{"formula": "gas-phase ion-pair formation e⁻ + WO(NMe2) → WO⁺ + NMe2⁻ + e⁻", "xc": "r2SCAN-D4//ωB97X-D3(BJ)", "remark": "not checked against measurements", "thermodynamic energy threshold E_thr at 0 K [eV]": 11.05}
{"formula": "gas-phase dissociative ionization e⁻ + Mg(OH)(OiPr) → Mg(OH)⁺ + OiPr + 2 e⁻", "xc": "PBE0-D3(BJ)//ωB97X-D3(BJ)", "remark": "not checked against measurements", "thermodynamic energy threshold E_thr at 0 K [eV]": 11.37}
{"formula": "dissociative attachment of a free electron to IrCl(PF3) (gas phase, products Ir(PF3)⁻ and Cl)", "xc": "PBE0-D3(BJ)//ωB97X-D3(BJ)", "remark": "not checked against measurements; includes a large, rough spin-orbit shift; a ground state's spin is unsure", "thermodynamic energy threshold E_thr at 0 K [eV]": 2.32}
{"formula": "the gas-phase ion-pair formation e⁻ + RuO2I2 → RuOI2⁺ + O⁻ + e⁻", "xc": "B2GP-PLYP-D3(BJ)//ωB97X-D3(BJ)", "remark": "not checked against measurements", "thermodynamic energy threshold E_thr at 0 K [eV]": 11.75}
{"formula": "gas-phase dissociative ionization e⁻ + TeMe2 → TeMe + CH3⁺ + 2 e⁻", "xc": "B2GP-PLYP-D3(BJ)//ωB97X-D3(BJ)", "remark": "not checked against measurements", "thermodynamic energy threshold E_thr at 0 K [eV]": 11.92}
{"formula": "gas-phase dissociative ionization e⁻ + Mo(MeCp)(CO)(NO) → Mo(MeCp)(NO) + CO⁺ + 2 e⁻", "xc": "B2GP-PLYP-D3(BJ)//ωB97X-D3(BJ)", "remark": "not checked against measurements; the double hybrid and the other functionals disagree; a ground state's spin is unsure; spin-contaminated", "thermodynamic energy threshold E_thr at 0 K [eV]": 17.22}
{"formula": "the gas-phase dissociative electron attachment e⁻ + AgCl(C2H4) → Ag(C2H4)⁻ (as loosely held pieces) + Cl", "xc": "B2GP-PLYP-D3(BJ)//ωB97X-D3(BJ)", "remark": "not checked against measurements", "thermodynamic energy threshold E_thr at 0 K [eV]": 3.00}
{"formula": "the gas-phase ion-pair formation e⁻ + IrCp(CO)(PMe3) → Ir(CO)(PMe3)⁺ + Cp⁻ + e⁻", "xc": "PBE0-D3(BJ)//ωB97X-D3(BJ)", "remark": "not checked against measurements", "thermodynamic energy threshold E_thr at 0 K [eV]": 8.89}
{"formula": "gas-phase dissociative electron attachment e⁻ + InMe(iPr) → InMe⁻ + iPr", "xc": "r2SCAN-D4//ωB97X-D3(BJ)", "remark": "not checked against measurements", "thermodynamic energy threshold E_thr at 0 K [eV]": 0.37}
{"formula": "dissociative attachment of an electron to an isolated TiF4(thf) molecule to give TiF3(thf) and an atomic fluorine anion", "case": "thf: tetrahydrofuran", "xc": "r2SCAN-D4//ωB97X-D3(BJ)", "remark": "not checked against measurements", "thermodynamic energy threshold E_thr at 0 K [eV]": 2.58}
{"formula": "gas-phase dissociative electron attachment e⁻ + SiH3(NEtMe) → SiH2(NEtMe)⁻ + H", "xc": "ωB97M-V//ωB97X-D3(BJ)", "remark": "not checked against measurements", "thermodynamic energy threshold E_thr at 0 K [eV]": 2.61}
{"formula": "gas-phase dissociative electron attachment e⁻ + In(EtCp)Me2 → InMe2⁻ + EtCp", "xc": "B2GP-PLYP-D3(BJ)//ωB97X-D3(BJ)", "remark": "not checked against measurements", "thermodynamic energy threshold E_thr at 0 K [eV]": 1.44}
{"formula": "electron-induced heterolytic cleavage of gas-phase ZrI into the Zr cation and the I anion", "xc": "ωB97M-V//ωB97X-D3(BJ)", "remark": "not checked against measurements; a ground state's spin is unsure; an atom's spin-orbit lowering may be too small", "thermodynamic energy threshold E_thr at 0 K [eV]": 6.75}
{"formula": "ion-pair process e⁻ + BCl(AsH3) → [BCl]⁻ + [AsH3]⁺ + e⁻ (gas phase)", "xc": "B2GP-PLYP-D3(BJ)//ωB97X-D3(BJ)", "remark": "not checked against measurements; the neutral has a lower form", "thermodynamic energy threshold E_thr at 0 K [eV]": 9.76}
{"formula": "reaction SiHF(g) + e⁻ → SiF⁺(g) + H(g) + 2e⁻", "xc": "CCSD(T)//ωB97X-D3(BJ)", "remark": "not checked against measurements", "thermodynamic energy threshold E_thr at 0 K [eV]": 10.52}
{"formula": "gas-phase dissociative ionization e⁻ + In(CH2tBu)Cl2 → In(CH2tBu)Cl + Cl⁺ + 2 e⁻", "xc": "r2SCAN-D4//ωB97X-D3(BJ)", "remark": "not checked against measurements", "thermodynamic energy threshold E_thr at 0 K [eV]": 16.90}
{"formula": "reaction SbH2I(g) + e⁻ → SbH2⁺(g) + I(g) + 2e⁻", "xc": "ωB97M-V//ωB97X-D3(BJ)", "remark": "not checked against measurements", "thermodynamic energy threshold E_thr at 0 K [eV]": 10.63}
{"formula": "gas-phase dissociative electron attachment e⁻ + GeMe(OH) → GeMe + OH⁻", "xc": "B2GP-PLYP-D3(BJ)//ωB97X-D3(BJ)", "remark": "not checked against measurements", "thermodynamic energy threshold E_thr at 0 K [eV]": 2.67}
{"formula": "gas-phase ion-pair formation e⁻ + IrMeF2 → IrMeF⁺ (rearranged) + F⁻ + e⁻", "xc": "r2SCAN-D4//ωB97X-D3(BJ)", "remark": "not checked against measurements", "thermodynamic energy threshold E_thr at 0 K [eV]": 9.83}
{"formula": "the gas-phase dissociative ionization e⁻ + PCl2(NEt2) → PCl2 + NEt2⁺ (rearranged) + 2 e⁻", "xc": "PBE0-D3(BJ)//ωB97X-D3(BJ)", "remark": "not checked against measurements", "thermodynamic energy threshold E_thr at 0 K [eV]": 8.10}
{"formula": "reaction AlHF2(g) + e⁻ → AlF2⁺(g) + H(g) + 2e⁻", "xc": "r2SCAN-D4//ωB97X-D3(BJ)", "remark": "not checked against measurements", "thermodynamic energy threshold E_thr at 0 K [eV]": 12.26}
{"formula": "gas-phase electron-impact dissociative ionization BCl2(OSiH3) + e⁻ → SiH3O⁺ (rearranged) + BCl2 + 2e⁻", "xc": "ωB97M-V//ωB97X-D3(BJ)", "remark": "not checked against measurements", "thermodynamic energy threshold E_thr at 0 K [eV]": 12.59}
{"formula": "dissociative electron capture by Mg(SiH3)2 in the gas phase giving Mg(SiH3) + SiH3⁻", "xc": "r2SCAN-D4//ωB97X-D3(BJ)", "remark": "not checked against measurements", "thermodynamic energy threshold E_thr at 0 K [eV]": 1.04}
{"formula": "dissociative attachment of a free electron to TiClBr (gas phase, products TiCl⁻ and Br)", "xc": "PBE0-D3(BJ)//ωB97X-D3(BJ)", "remark": "not checked against measurements", "thermodynamic energy threshold E_thr at 0 K [eV]": 3.33}
{"formula": "dissociative attachment of a free electron to WCl2 (gas phase, products WCl⁻ and Cl)", "xc": "CCSD(T)//ωB97X-D3(BJ)", "remark": "not checked against measurements; a ground state's spin is unsure", "thermodynamic energy threshold E_thr at 0 K [eV]": 2.81}
{"formula": "electron ionization of gaseous SiCl2(OH2) with neutral loss of SiCl2 to leave H2O⁺ and 2 free electrons", "xc": "B2GP-PLYP-D3(BJ)//ωB97X-D3(BJ)", "remark": "not checked against measurements", "thermodynamic energy threshold E_thr at 0 K [eV]": 12.90}
{"formula": "dissociative electron attachment to gas-phase Ru(OH) giving OH⁻ and Ru", "xc": "CCSD(T)//ωB97X-D3(BJ)", "remark": "not checked against measurements; an atom's spin-orbit lowering may be too small", "thermodynamic energy threshold E_thr at 0 K [eV]": 1.48}
{"formula": "gas-phase ion-pair dissociation e⁻ + SbCl2Br → SbCl2⁺ + Br⁻ + e⁻", "xc": "B2GP-PLYP-D3(BJ)//ωB97X-D3(BJ)", "remark": "not checked against measurements", "thermodynamic energy threshold E_thr at 0 K [eV]": 7.84}
{"formula": "dissociative electron capture by Ru(NH2)3 in the gas phase giving Ru(NH2)2 + NH2⁻", "xc": "ωB97M-V//ωB97X-D3(BJ)", "remark": "not checked against measurements; a ground state's spin is unsure", "thermodynamic energy threshold E_thr at 0 K [eV]": 2.60}
{"formula": "the gas-phase dissociative electron attachment e⁻ + SbHF2 → SbHF⁻ + F", "xc": "r2SCAN-D4//ωB97X-D3(BJ)", "remark": "not checked against measurements", "thermodynamic energy threshold E_thr at 0 K [eV]": 3.33}
{"formula": "the gas-phase dissociative ionization e⁻ + TaCl(NMe2) → TaCl⁺ + NMe2 + 2 e⁻", "xc": "PBE0-D3(BJ)//ωB97X-D3(BJ)", "remark": "not checked against measurements; a ground state's spin is unsure", "thermodynamic energy threshold E_thr at 0 K [eV]": 11.57}
{"formula": "gas-phase dissociative ionization e⁻ + Ru(EtCp)Et(CO) → Ru(EtCp)(CO) + C2H5⁺ + 2 e⁻", "xc": "ωB97M-V//ωB97X-D3(BJ)", "remark": "not checked against measurements", "thermodynamic energy threshold E_thr at 0 K [eV]": 10.94}